Calculations on GdSbTe3 (R3m) with r2SCAN+rVV10 yield a nearest neighbours (Sb–Te) of 2.98 Å and a nearest neighbours (Gd–Te) of 3.01 Å.

With r2SCAN+rVV10, we obtain for SrCaSe2 (P4/mmm) a nearest neighbours (Ca–Se) of 3.04 Å and a nearest neighbours (Sr–Se) of 3.04 Å.

With r2SCAN, we obtain for the Ba-Sr-Pt compound Ba8SrPt4 (C2/m) a nearest neighbours (Ba–Pt) of 3.13 Å and a nearest neighbours (Sr–Sr) of 4.60 Å.

Calculations on FeGe3 (P-1) with r2SCAN yield a nearest neighbours (Fe–Ge) of 2.39 Å.